DFT results

| crystal | symmetry | system | functional | remark | isotropic HFCC of ¹⁰¹Ru [MHz] | axial component b of the ¹⁰¹Ru hyperfine tensor (A∥ = A_iso + 2b) [MHz] |
|---|---|---|---|---|---|---|
| rutile GeO₂ | P4₂/mnm, #136 | ruthenium substitutional on germanium (RuGe), charge +1, spin 3/2, about D2h symmetry, nucleus: Ru with 6 O at 1.91 to 1.94 Å, part of the defect and with the most spin | r²SCAN on HSE06 geometries | transition-metal guests' couplings missed their lab check; the orbital term is left out, and may be large | 60.5 | -1.51 |